First-principles data

| Compound | Case | Functional | Remark | Shortest N–Zr separation, defect charge -3 [Å] |
|---|---|---|---|---|
| antiferroelectric PbZrO3 | interstitial N | r2SCAN | the guest may have taken a host atom's site | 2.08 |